Simulation summary

compound	symmetry	system	functional	remark	result
La2Mg	Cmcm	(100) slab, 7.6 Å thick film	r²SCAN	-	work function 2.77 eV
Pd20Te7	R-3	Ag substituting for Pd (site 3 of 4), 1 in 20	r2SCAN+rVV10	-	density of states within about 0.4 eV of the Fermi energy 0.421 states/eV per atom
NiMnN2	I-42d	(110) slab, 4.5 Å thick film	r²SCAN	-	work function 4.83 eV
AlB2-type yttrium diboride	P6/mmm	Ga substitutional on B, on 1 of 16 sublattice sites	PBEsol	-	density of states within about 0.4 eV of the Fermi energy 0.351 states/eV per atom
GeSbTe	Pnna	nanosheet, 2L	HISS	doubtful	orientationally averaged effective hole mass (harmonic average) 0.686 m_e
CePdP	P63/mmc	(11-20) surface, 4.1 Å film	PET-OMat-S (machine-learned potential)	-	surface energy γ 0.99 J/m2
Ag2PtY	I4/mmm	-	r2SCAN+D3(BJ)-ATM+SOC	-	density of states within about 0.4 eV of the Fermi energy 0.293 states/eV per atom
Rh2NiZn3	P-3m1	Ga substituting for Zn (next to 1 Ni, 7 Rh and 6 Zn), 1 in 18	LDA	-	density of states within about 0.4 eV of the Fermi energy 0.474 states/eV per atom
Sn2Au5Sb2	C2/m	neutral Sn vacancy, simulation box of 27 atoms	r²SCAN	-	mean radial shift ⟨Δr⟩ of the defect's first neighbours (negative if inward) -0.039 Å; displacement d_max of the most displaced host atom 0.595 Å
Mo3NbC2N2	P-6m2	neutral C-on-N antisite defect, vs. pure elements, 32 atoms/cell	HSE06	doubtful: it includes the strain energy of another functional's geometry	ΔE_f 1.35 eV
ZnPt6Sb	P4/mmm	-	r²SCAN	-	lattice constant a 3.965 Å; cell parameter along the c axis 7.959 Å
Ni4Co4Ti3Sc	Cm	-	r²SCAN	doubtful	formation energy -0.29 eV/atom
Ni2Pt4CoFe	I4/mmm	(100) slab, 9.5 Å thick film	HSE06	doubtful: it includes the strain energy of another functional's geometry	surface energy γ 1.91 J/m2
VTi2ZrN4	F222	neutral Ti vacancy (site 2 of 2), vs. pure elements, 32 atoms/cell	PET-OMat-S (machine-learned potential)	-	ΔE_f 2.65 eV
Ru2Ca2O7	I41/amd	S substitutional on O (next to 4 Ca), on 1 of 28 sublattice sites	AM05	-	density of states within about 0.4 eV of the Fermi energy 0.575 states/eV per atom
L12 Cu3Pt	-	Fe substitutional on Pt, 25% Fe substitution	r2SCAN-L	-	density of states within about 0.4 eV of the Fermi energy 0.522 states/eV per atom; spin polarization around the Fermi energy -40.20 %; total magnetic moment per cell 3.162 Bohr magnetons; highest spin magnetic moment among all atomic sites 2.944 Bohr magnetons
Al4Au3PdCa4Ge4	R3m	-	PET-MAD-S 1.6 (machine-learned potential)	-	formation energy -0.57 eV/atom
Ag3Ta	P4/mmm	-	RPA@r2SCAN	doubtful: the cell and its end members may not have kept one structure	mixing enthalpy (reference states: Ta and Ag, both in space group Im-3m) 373.4 meV atom⁻¹
Co3Ir3Mo2	P-6m2	Ru substitutional on Co, on 1 of 9 sublattice sites	HSE06	doubtful: the cell isn't fully relaxed	density of states within about 0.4 eV of the Fermi energy 0.351 states/eV per atom; spin polarization around the Fermi energy 2.12 %; total magnetic moment per cell 11.89 Bohr magnetons; highest spin magnetic moment among all atomic sites 2.038 Bohr magnetons
ZnAg2F5	Cmcm	-	r2SCAN+SOC	-	formation energy -1.68 eV/atom
CdHg3O4	Pm	-	r2SCAN+D3(BJ)	-	mean Hg–neighbor distance (2 nearest neighbors) 2.083 Å; mean Cd–neighbor distance (2 nearest neighbors) 2.168 Å
Hf2ZnSi	-	(010) film, about 9 Å thick (on the ordered crystal's own axes), with Hg for the outermost Zn	HSE06	-	work function 4.29 eV
Zn2TiO4	P4322	Co substituting for Zn (6-fold site), 1 in 8	AK13	-	total magnetic moment per cell 3 Bohr magnetons; highest spin magnetic moment among all atomic sites 2.676 Bohr magnetons
Al5Ni2CoRu2	P4/mmm	-	SevenNet-l3i5 (machine-learned potential)	-	atomic volume 12.6 Å³/atom
Ga2Fe3Mn3	Pmmm	neutral Fe vacancy (site 2 of 3), vs. pure elements, 32 atoms/cell	SevenNet-l3i5 (machine-learned potential)	doubtful: it relaxed to a cell whose proportions differ from the given one's by over 8%	ΔE_f 0.67 eV
MnMgF4	C2/c	-	r2SCAN+rVV10	doubtful	orientationally averaged effective hole mass (harmonic average) 4.798 m_e
Rh3Ti	Pm-3m	-	optPBE-vdW	-	density of states within about 0.4 eV of the Fermi energy 0.928 states/eV per atom
strontium peroxide	Cmcm	-	r2SCAN+D3(BJ)	-	computed max. energy gap near E_F 3.038 eV; computed gap between the highest occupied and lowest unoccupied levels 3.038 eV
indium(I) sulfide	P21/m	-	HSEsol	-	atomic volume 23.7 Å³/atom
NaIBr3	P-1	(100) slab, 11.1 Å thick film	N12-SX	-	conduction band minimum below the vacuum level 4.47 eV
NbTiZr2N4	P-6m2	-	PBEsol	-	wavenumber of the lowest-lying optical phonon at the Brillouin zone centre (negative if imaginary) 116.5 cm-1
PdCsTe	C2/m	(010) slab, 6.9 Å thick film	PBEsol	-	conduction band minimum below the vacuum level 3.33 eV